| crystal | space group | case | functional | remark | result |
|---|---|---|---|---|---|
| Fe2TiO5 | C2/c | V substituting for Ti, 1 in 4 | r²SCAN+rVV10 | - | M_tot per cell 1 μB; largest atomic spin magnetic moment 3.835 μB |
| orthorhombic Ge1 O4 Si1 | Cmmm, #65 | As replacing O (As_O) (next to 2 Ge and 1 Si), on 1 of 32 sublattice sites | AM05 | - | M_tot per cell 0.999 μB; largest atomic spin magnetic moment 0.385 μB |
| Mg3Cd2HgS6 | Cm | neutral Mg vacancy (site 2 of 3), 36-atom cell | DD-RSH-CAM | - | M_tot per cell 2 μB; largest atomic spin magnetic moment 0.417 μB |
| orthorhombic K1 P1 | P2_12_12_1, #19 | Si replacing P (Si_P) (6-fold site), on 1 of 16 sublattice sites | DFT-PBEsol | - | M_tot per cell 1 μB; largest atomic spin magnetic moment 0.165 μB |
| orthorhombic Cd3 Mg2 Se2 Te3 | Imm2, #44 | neutral Cd vacancy (V_Cd) (site 1 of 3), cell size N_atoms = 30 | AM05 | doubtful: the moment doesn't fit the electron count, so bands are partly filled on this k-mesh | M_tot per cell 0.630 μB; largest atomic spin magnetic moment 0.158 μB |
| cubic Mg6 O8 Ti1 | Fm-3m, #225 | Na replacing Mg (Na_Mg), on 1 of 24 sublattice sites | DFT-PBEsol | - | M_tot per cell 0.921 μB; largest atomic spin magnetic moment 0.065 μB |
| orthorhombic C1 O3 Sr1 | Ama2, #40 | B replacing C (B_C), on 1 of 6 sublattice sites | PBEsol+D3(BJ) | - | M_tot per cell 1 μB; largest atomic spin magnetic moment 0.350 μB |
| monoclinic Bi3 Sb1 Se3 Te3 | Cm, #8 | Pb replacing Bi (Pb_Bi) (site 2 of 3), on 1 of 9 sublattice sites | r²SCAN+D3(BJ) | doubtful: the moment doesn't fit the electron count, so bands are partly filled on this k-mesh | M_tot per cell 0.556 μB; largest atomic spin magnetic moment 0.075 μB |
| orthorhombic Co1 Cu1 Ni1 O4 | Imma, #74 | neutral Co vacancy (V_Co), cell size N_atoms = 28 | r²SCAN+rVV10 | doubtful | M_tot per cell 3 μB |
| CaS2O6 | - | Sc substituting for Ca in a sheet, 1 in 4 | r²SCAN+D3(BJ) | - | M_tot per cell 1 μB; largest atomic spin magnetic moment 0.670 μB |
| chalcopyrite CuGaTe2 | I-42d | Ru substituting for Ga, 1 in 10 | DFT-r2SCAN | - | M_tot per cell 1 μB; largest atomic spin magnetic moment 0.799 μB |
| hexagonal Mo3 Ni2 O8 | P6_3mc, #186 | Sb replacing Mo (Sb_Mo), on 1 of 6 sublattice sites | PBEsol+U | - | M_tot per cell 9 μB; largest atomic spin magnetic moment 1.815 μB |
| hexagonal Ge1 Si2 | P6_3/mmc, #194 | neutral Si vacancy (V_Si) (next to 4 Si), cell size N_atoms = 36 | DFT-PBEsol | doubtful | M_tot per cell 0.384 μB; largest atomic spin magnetic moment 0.039 μB |
| tetragonal PbTiO3 | P4mm | As substituting for O (1-fold site), 1 in 18 | OFR2 | - | M_tot per cell 1 μB; largest atomic spin magnetic moment 0.255 μB |
| cubic Hf3N4 | I-43d | Li substituting for Hf, 1 in 12 | r²SCAN+rVV10 | doubtful | M_tot per cell 0.360 μB; largest atomic spin magnetic moment 0.058 μB |
| beta-Mn3Al9Si | - | Cd replacing Al (Cd_Al) (13-fold site), on 1 of 18 sublattice sites | DFT (LDA) | doubtful: the moment doesn't fit the electron count, so bands are partly filled on this k-mesh | M_tot per cell 4.037 μB; largest atomic spin magnetic moment 1.025 μB |